Task: estimate the r²SCAN+rVV10 result for calcite-type InBO<sub>3</sub>.
Answer: dimensionless Fröhlich parameter α (electrons) 1.98, large-polaron binding energy E<sub>p</sub> (electrons) 125.8 meV, Fröhlich polaron mass for electrons 0.653 m_e, Fröhlich α<sub>h</sub> 4.49, binding energy of the large hole polaron 295.3 meV and static relative permittivity ε<sub>s</sub> entering the polaron model 9.5

Task: estimate the r2SCAN result for tetragonal CdP<sub>2</sub>.
Answer: dimensionless Fröhlich parameter α (electrons) 0.33, large-polaron binding energy E<sub>p</sub> (electrons) 8.1 meV, Fröhlich polaron mass for electrons 0.534 m_e, Fröhlich α<sub>h</sub> 0.43, binding energy of the large hole polaron 10.7 meV and effective mass of the large hole polaron 0.932 m_e